HSE06 run on Mg3Au2Zn2 (Cmmm), neutral Au-on-Zn antisite, 28-atom cell (remark: doubtful) finished: mean density of states in a window of roughly ±0.4 eV centred on E_F = 0.230 states/eV per atom